Q: What does TM give for Co2GaGe in Fm-3m (+4.5% biaxial strain in the (001) plane)?
A: The volume is 12.2 Å³/atom.

Task: estimate the r2SCAN meta-GGA result for Ag$_5$Zn in Pmmm.
Answer: volume 16.8 Å³/atom

Task: estimate the GGA-PBEsol result for MnCoPtAl in F-43m.
Answer: volume 12.9 Å³/atom

Q: What does MS-PBEl give for Zr2N2Te in P63/mmc (-2% biaxial strain in the (0001) plane)?
A: The volume is 16.3 Å³/atom.